DFT results

HSE06 predicts that the (11-2) surface of Lu5Ru2O12 [C2/m] (ending in O over RuO4, from the bulk band edges) has a surface ionisation energy of 6.10 eV. HSE06 gives a (0001)-oriented hexagonal AgCuAl2O4 surface [P-6m2, no. 187] (a half layer of Ag termination above O, from the bulk band edges) a surface ionisation energy of 3.51 eV. HSE06 gives the (113) surface of LaFeAsO [P4/nmm] (ending in 0.5 As (out of Fe2As2) over La, from the bulk band edges) a surface ionisation energy of 3.69 eV. HSE06 gives a (001)-oriented tetragonal vanadium monotelluride surface [P4/nmm, no. 129] (Te termination above 2 V, from the bulk band edges) a surface ionisation energy of 5.02 eV.